r²SCAN+rVV10 predicts that Ti<sub>5</sub>NbNi<sub>6</sub> (Immm, No. 71) has an electronic density of states near the Fermi level (within about 0.4 eV) of 0.898 states/eV per atom. DFT (PBEsol) gives V<sub>9</sub>Nb<sub>2</sub> (C2/m, No. 12) an electronic density of states near the Fermi level (within about 0.4 eV) of 1.565 states/eV per atom. GAM predicts that La2CoIn8 (P4/mmm) has an electronic density of states near the Fermi level (within about 0.4 eV) of 0.596 states/eV per atom. r2SCAN meta-GGA predicts that alpha-Sr<sub>2</sub>CrO<sub>4</sub> (I4/mmm, No. 139) (parallel spin configuration) has an electronic density of states near the Fermi level (within about 0.4 eV) of 0.341 states/eV per atom, a spin polarisation of the electronic states near the Fermi level of 99.99 % and a largest local magnetic moment (spin contribution) of 1.663 μB.